Computed values

Compound	Symmetry	System	Theory	Remark	Result	measured
TiFe$_{3}$Al$_{2}$	#123	-2.4% isotropic strain within the (001) plane	GGA-PBEsol	-	density of states within about 0.2 eV of the Fermi level 0.959 states/eV per atom; spin polarisation near the Fermi level -50.19 %; largest spin moment on one atom 0.933 μB; magnetocrystalline anisotropy (positive for an easy axis) 0.002 meV/atom; magnetocrystalline anisotropy per volume (positive for an easy axis) 0.024 MJ/m³; orbital moment of the most magnetic element 0.026 μB	-
Ti$_{2}$Co$_{4}$GaAl	#119	-	PET-OMat-S (machine-learned potential)	-	transverse speed of sound in a polycrystal 3.257 km/s; elastic Debye temperature 467.0 K	-
Hg2RhAl3	R-3m	at 10 GPa	HSEsol	-	computed band gap 0.00 eV	-
zinc blende ZnSe	-	-	GGA-PBEsol	-	bulk modulus 65 GPa	bulk modulus = 64 GPa
Ti$_{4}$Te$_{3}$SeH$_{4}$I$_{4}$	#160	-	rVV10	-	computed smallest direct gap 1.214 eV	-
Ta$_{4}$V$_{5}$	#139	lattice parameters set to Ta$_{4}$Nb$_{5}$ values	PET-OMAD-S (machine-learned potential)	-	elastic constant C44 14.57 GPa; Poisson's ratio (Hill average) 0.408; longitudinal speed of sound in a polycrystal 3.648 km/s; transverse speed of sound in a polycrystal 1.439 km/s; elastic Debye temperature 186.7 K	-
Sn6S2PoTe3	C2/m	-	HSE	doubtful: it includes the strain energy of another functional's geometry	formation energy -0.24 eV per atom	-
TaSn$_{3}$SSe$_{7}$	#156	-1% isotropic strain within the (0001) plane	rVV10	-	computed band gap 0.00 eV	-
VSn4Se10	P-3m1	-	DFT-LDA	doubtful: it includes the strain energy of another functional's geometry	formation energy -0.31 eV per atom	-
SrTlO6I	P312	-	HSE	-	computed smallest direct gap 3.414 eV; shear modulus (Hill average) 36.71 GPa; Young's modulus (Hill average) 96.24 GPa; elastic constant C11 183.9 GPa; elastic constant C12 105.4 GPa; elastic constant C13 45.20 GPa	-
Co6Al	R-3	at 6 GPa	GGA-PBEsol	-	magnetic moment 1.27 μB per atom	-
Pt$_{2}$S$_{2}$SeTe	#1	50% unlike-species pairs, P1 ordering	PET-OMAD-S (machine-learned potential)	doubtful: it includes the strain energy of another functional's geometry	formation energy -0.37 eV per atom	-
Tl$_{2}$GeSe$_{3}$	#2	+0.75% isotropic strain within the (001) plane	GGA-PBEsol	-	hole mass (harmonic mean over directions) 0.551 m_e; energy relative to the unstrained cell 0.209 meV/atom; mean in-plane stress, positive in tension 0.218 GPa	-
Co4RhNiAl6	Imm2	+1% uniaxial strain along [001], other dimensions held	HSE12s	-	magnetic moment 0.45 μB per atom	-
PdGaCl$_{6}$	#2	-	PET-OMAD-S (machine-learned potential)	-	volume 21.0 Å³ per atom	-
AgP3O8	C2/m	-	r²SCAN	-	electron effective mass 0.55 electron masses	-